| Crystal | System | Theory | Remark | Result |
|---|---|---|---|---|
| F atom loss from gaseous MoF(OH) to form Mo(OH) | - | ωB97M-V//ωB97X-D3(BJ) | not checked against measurements | bond dissociation energy at 0 K 5.41 eV |
| elementary step *EtCp + *O → *cyclo[C(CHCH3)CHCHCHCH] + *OH over Ru(10-11) | - | harmonic transition-state theory on optB88-vdW//rev-vdW-DF2 | the same calculation in rev-vdW-DF2 missed its lab check on barriers | log10 of the forward rate constant in s⁻¹ at 200 °C, per site at unit coverages 1.0; log10 of the forward rate constant in s⁻¹ at 300 °C, per site at unit coverages 3.1; log10 of the forward rate constant in s⁻¹ at 400 °C, per site at unit coverages 4.7; log₁₀(k_−1/s⁻¹), reverse step, per site with θ = 1 for each reacting adsorbate, T = 300 °C 2.8 |
| baddeleyite (ZrO2) | C interstitial (C_i), global-minimum configuration found for each charge state | HSE06 | not checked against measurements | formation energy change ΔE_form at the VBM for defect charge +2 and a -1.5% hydrostatic change in cell volume 97 meV; formation energy change ΔE_form at the VBM for defect charge +2 and a +1.5% hydrostatic change in cell volume -128 meV; ΔE_form (-2% biaxial strain, (001) plane, q = +2, E_F at VBM) 172 meV; ΔE_form (+2% biaxial strain, (001) plane, q = +2, E_F at VBM) -242 meV; ΔE^f (q = +2, E_F = E_v, σ ∥ [100], ε = -1%) -10 meV; ΔE^f (q = +2, E_F = E_v, σ ∥ [100], ε = +1%) 1 meV |
| single Y atom on unsupported 1H-phase WS2 monolayer with a pore left by removing one W and its full shell of six S | - | rev-vdW-DF2 on r2SCAN+rVV10 geometries | the same calculation in r2SCAN+rVV10 missed its lab check; the empty opening is metastable | maximum binding energy over all sites, relative to the free atom (positive = bound) 8.01 eV; saddle-point energy for passing through, measured from the free-atom limit -7.64 eV; most favorable site energy, adatom on the perfect sheet as reference -6.09 eV; transition-state energy of through-layer migration, adatom on the pristine layer as reference -5.71 eV |